Calculations on AgK (space group P4/mmm, #123) with PBE (remark: doubtful: the cell and its end members may not have kept one structure) yield a mixing energy relative to K and Ag in the Fm-3m structure of 84.00 meV per atom.